Within r2SCAN+rVV10, a sheet of HfPtS4 is found to have an electron affinity (EA) of 4.85 eV. Within r2SCAN+D3(BJ), a (11-20) slab of cadmium(II) sulfide (CdS) (P63/mmc, No. 194) (slab thickness = 3.8 Å) is found to have an ionization energy of 6.62 eV. Experiment gives CdS (P63mc) an ionisation energy of 7.21 eV. the (010) Mo2NbTi surface (Imm2, No. 44) (slab thickness = 8.9 Å) was studied in GGA-PBEsol, where its electronic DOS in a window of about ±0.2 eV centered on the Fermi energy equals 1.113 states/eV per atom. Within LDA, SnBiSbTe4 (P21/m) is found to have a formation energy of -0.19 eV atom⁻¹. A manganese atom occupying a cobalt lattice site in full-Heusler Co2FeGe (1 out of 16) was studied in SCAN (remark: doubtful: it includes the strain energy of another functional's geometry), where its substitutional energy equals 0.71 eV. ordered Sn0.2Si0.8C (R3m, No. 160) was studied in PET-OMat-S (machine-learned potential), where its Voigt–Reuss–Hill shear modulus equals 150.9 GPa, its E_VRH equals 353.1 GPa, its C11 equals 385.2 GPa, its C12 equals 82.51 GPa, its C13 equals 51.16 GPa and its C33 equals 469.4 GPa. the (010) ordered In0.4Ga0.2Al0.4As surface (Cm, No. 8) (slab thickness = 6.3 Å) was studied in GGA-PBE, where its theoretical VBM–CBM gap equals 0.47 eV. Within r²SCAN, neutral oxygen at an interstitial site in ordered Mg0.5Cd0.5S (R-3m, No. 166) (pure-element reservoirs, 28-atom supercell) is found to have a defect formation energy of -0.79 eV. Within PET-OMat-S (machine-learned potential), ordered Sn0.5Ge0.5Se0.5S1.5 (P1, No. 1) is found to have a bulk elastic modulus of 13 GPa. Within GGA-PBE, a 2D sheet of Bi2ScSbTe6 (Cm, No. 8) (number of layers: 2) is found to have a theoretical VBM–CBM gap of 0.57 eV. Within PBE+D3(BJ), a sheet of VS2 (R-3m) (1 layer) is found to have a formation energy of -0.87 eV atom⁻¹. A neutral missing selenium atom in rocksalt strontium selenide (Fm-3m, No. 225) (32-atom supercell, Se-rich conditions) was studied in PBE+D3(BJ) (remark: doubtful: it includes the strain energy of another functional's geometry), where its defect formation energy equals 4.81 eV.